First-principles data

Calculations on Si3GeO8 (P3) with r2SCANh (remark: doubtful: it includes the strain energy of another functional's geometry) yield an enthalpy of mixing ΔH_mix from the P6322 end members SiO2 and GeO2 of 5.166 meV per atom.
Calculations on SiGeO4 (P6_3) with AM05 (remark: doubtful: it includes the strain energy of another functional's geometry) yield an enthalpy of mixing ΔH_mix from the P6322 end members SiO2 and GeO2 of 11.24 meV per atom.